Calculated properties

[r²SCAN] Ca2Ga3 (Immm): formation energy = -0.5 eV per atom
[PET-MAD-S 1.6 (machine-learned potential)] Cs2Li2SSe (P4mm): formation energy = -1.4 eV per atom
[r²SCAN] LuScS2O6ClF (Pm): formation energy = -2.4 eV per atom
[r²SCAN+rVV10] ZrNbMn2 (P4/mmm): formation energy = 0.0 eV per atom
[LDA] CaGe2Br6 (R-3m): formation energy = -1.5 eV per atom
[PBEsol] Ge3P4 (P-43m): formation energy = 0.0 eV per atom
[HSE06] Nb2TaMo3 (P2/m) (remark: doubtful: it includes the strain energy of another functional's geometry): formation energy = -0.1 eV per atom
[SCAN+rVV10] MnGe2SeTe2 (P3m1) (remark: not the ground state): formation energy = -0.2 eV per atom
[HSE06] chalcopyrite AgAlSe2 (I-42d) (remark: doubtful: it includes the strain energy of another functional's geometry): formation energy = -0.8 eV per atom
[PET-OMat-S (machine-learned potential)] TiBiSe2 (P-6m2): formation energy = -0.8 eV per atom
[BLYP] Zn7P (Fm-3m): formation energy = 0.1 eV per atom
[rSCAN] Ca3BN3 (P4/mmm) (remark: doubtful: it includes the strain energy of another functional's geometry): formation energy = -1.3 eV per atom